First-principles data

DFT (r2SCAN) run on YPd₇Si₂ (#139), (100) slab, slab thickness = 8.0 Å finished: surface energy = 1.6 J/m2
r2SCAN+rVV10 run on ordered Cd₀.₇₅Zn₀.₂₅Se₀.₇₅Te₀.₂₅ (#8), (010) slab, slab thickness = 8.6 Å (remark: doubtful: it includes the strain energy of another functional's geometry) finished: surface energy = 0.4 J/m2
r2SCAN+rVV10 run on Ag₂NiGaF₈ (#65), (010) slab, slab thickness = 3.7 Å (remark: doubtful: it includes the strain energy of another functional's geometry) finished: surface energy = 0.3 J/m2
hybrid DFT (HSE06) run on ordered YIn₀.₂Al₀.₈ (#123), (110) slab, slab thickness = 5.1 Å (remark: doubtful: it includes the strain energy of another functional's geometry) finished: surface energy = 1.1 J/m2
HISS+SOC run on Pd₂Al (#62), (100) slab, slab thickness = 8.1 Å (remark: doubtful: it includes the strain energy of another functional's geometry) finished: surface energy = 1.7 J/m2
MEAM (force field) run on PdNi5 (P-3m1), (11-20) surface, 7.6 Å film finished: surface energy = 1.8 J/m2
DFT-PBEsol run on ordered Hf₀.₈Zr₀.₂Co (#123), (110) slab, slab thickness = 6.6 Å finished: surface energy = 1.9 J/m2
DFT (r2SCAN) run on MgY8S4 (I4/m), (101) surface, 3.7 Å film (remark: doubtful: it includes the strain energy of another functional's geometry) finished: surface energy = 1.2 J/m2
DFT-PBEsol run on MgGa2SiN4 (I-42m), (100) surface, 9.1 Å film finished: surface energy = 3.3 J/m2
DFT (r2SCAN) run on Li2WO4-IV (C2/c), (100) surface, 9.8 Å film finished: surface energy = 0.4 J/m2
MEAM (force field) run on TiPt₈ (#139), (100) slab, slab thickness = 8.3 Å finished: surface energy = 2.3 J/m2
DFT-PBEsol run on Tl2MnCl2Br4 (I4/mmm), (101) surface, 5.7 Å film finished: surface energy = 0.1 J/m2
SOGGA run on CsHg₂InSe₄ (#23), (001) slab, slab thickness = 13.8 Å (remark: doubtful: it includes the strain energy of another functional's geometry) finished: surface energy = 0.1 J/m2
DFT-PBEsol run on α-cristobalite SiO₂, (001) slab, slab thickness = 7.0 Å finished: surface energy = 2.0 J/m2 [expt.: SiO2 (amorphous): mean surface energy 0.27 J/m² (surface enthalpy)]
MACE-MPA-0 (machine-learned potential) run on KCdSbCl₆ (#149), (112̄0) slab, slab thickness = 13.7 Å finished: surface energy = 0.1 J/m2
hybrid DFT (HSE06) run on Zr2Co2Al (P4/mbm), (100) surface, 3.4 Å film (remark: doubtful: it includes the strain energy of another functional's geometry) finished: surface energy = 2.0 J/m2
HISS run on La₂BiTe (#141), (101) slab, slab thickness = 11.6 Å (remark: doubtful: it includes the strain energy of another functional's geometry) finished: surface energy = 0.7 J/m2
rev-vdW-DF2 run on LuBiO₄ (#13), (010) slab, slab thickness = 10.8 Å (remark: doubtful: it includes the strain energy of another functional's geometry) finished: surface energy = 1.4 J/m2
vdW-DF-C09 run on LuIrAl (#189), (101̄0) slab, slab thickness = 17.9 Å (remark: doubtful: it includes the strain energy of another functional's geometry) finished: surface energy = 2.1 J/m2
r2SCAN+D3(BJ) run on MgGa₂GeO₆ (#15), (110) slab, slab thickness = 12.9 Å finished: surface energy = 1.3 J/m2
r2SCAN+rVV10 run on RhNi3Al4 (P4/mmm), (110) surface, 6.1 Å film finished: surface energy = 2.0 J/m2
hybrid DFT (HSE06) run on Ti6C2N (P42/mnm), (101) surface, 8.7 Å film (remark: doubtful: it includes the strain energy of another functional's geometry) finished: surface energy = 3.1 J/m2
hybrid DFT (HSE06) run on SrSb₂ (#11), (010) slab, slab thickness = 13.0 Å (remark: doubtful: it includes the strain energy of another functional's geometry) finished: surface energy = 0.5 J/m2
PET-OMat-S (machine-learned potential) run on Ga₃NAsSb (#44), (100) slab, slab thickness = 5.6 Å finished: surface energy = 0.4 J/m2
MACE-MPA-0 (machine-learned potential) run on La₄InTe₃ (#139), (100) slab, slab thickness = 16.0 Å finished: surface energy = 0.5 J/m2
DFT (LDA) run on Mg3RhPt2In3 (P-62m), (10-10) surface, 20.0 Å film (remark: doubtful: it includes the strain energy of another functional's geometry) finished: surface energy = 1.3 J/m2
DFT-PBEsol run on Ga₂AlSb₃ (#186), (101̄0) slab, slab thickness = 3.7 Å finished: surface energy = 0.5 J/m2
PET-MAD-S 1.6 (machine-learned potential) run on Hf₂Se₃ (#11), (010) slab, slab thickness = 3.7 Å finished: surface energy = 0.7 J/m2
hybrid DFT (HSE06) run on Cu3Au-type TiIr₃, (311) slab, slab thickness = 4.6 Å (remark: doubtful: it includes the strain energy of another functional's geometry) finished: surface energy = 3.4 J/m2
r2SCAN+SOC run on CaRu₂Ga₃ (#63), (110) slab, slab thickness = 6.0 Å (remark: doubtful: it includes the strain energy of another functional's geometry) finished: surface energy = 1.4 J/m2
vdW-DF3-opt1 run on epsilon1-Cu₃Ge (#59), (001) slab, slab thickness = 4.5 Å (remark: doubtful: it includes the strain energy of another functional's geometry) finished: surface energy = 1.1 J/m2
WC run on SrMgAgZn (#160), (112̄0) slab, slab thickness = 4.7 Å (remark: doubtful: it includes the strain energy of another functional's geometry) finished: surface energy = 0.9 J/m2